DFT results

1. Al3 P2 Sb1 (Cm): AK13 calculated smallest direct gap 1.856 eV
2. Ag6 Al1 In1 (P4/mmm): DFT-PBEsol bulk modulus 112 GPa
3. Ga1 La1 Se2 (P2_1): DFT-HSE06 lowest optical phonon at the zone centre (negative if imaginary) 49.90 cm⁻¹
4. Al1 Hf1 Ir1 Ru1 (F-43m): DFT-r2SCAN shear modulus (Hill average) 131.8 GPa, Young's modulus (Hill average) 333.0 GPa, elastic constant C11 419.8 GPa, elastic constant C12 141.5 GPa, elastic constant C44 127.2 GPa
5. AuGeSeS2 (C2/m): HSE06+D3(BJ) density of states within about 0.4 eV of the Fermi level 0.332 states/eV per atom
6. Bi1 Cs2 Li2 Rb2 Sb1 (Pm): DFT-PBEsol formation energy -0.5 eV/atom
7. O2 Sr1 V1 (R-3m), in the unit cell of CaVO2: PBEsol+DMFT largest lasting moment of a d shell in the paramagnet 2.884 μB, largest instantaneous moment of a d shell 2.977 μB
8. In1 Pt2 Y2 (Immm): DFT-PBEsol resistivity at 300 K 31 μΩ cm
9. CoSnSi (F-43m): DFT-HSE06 calculated band gap 0.0 eV
10. F6 Ge1 Hg1 (R-3): DFT-PBEsol volume 14 Å³/atom
11. Ir1 Ni3 Sc2 (R-3m): DFT-HSE06 formation energy -0.6 eV/atom
12. C3 Ge8 Sn1 (Pmm2): DFT-PBEsol volume 18 Å³/atom
13. Ba2 Mn2 O8 Sr1 (R-3m): HSE12 volume 15 Å³/atom
14. C1 Ge4 Si1 Sn2 (Fmm2): DFT-PBEsol lowest optical phonon at the zone centre (negative if imaginary) 69.24 cm⁻¹
15. Al2 In2 N1 P3 (Amm2), in the unit cell of In2Al2NAs3: DFT-r2SCAN lowest optical phonon at the zone centre (negative if imaginary) 53.75 cm⁻¹
16. Ge2 O8 Ti1 Zr1 (Immm): rigid-ion Morse (force field) (remark: doubtful: the cell and its end members may not have kept one structure) energy of mixing from TiGeO4 and ZrGeO4 in the Cmmm structure 13.37 meV/atom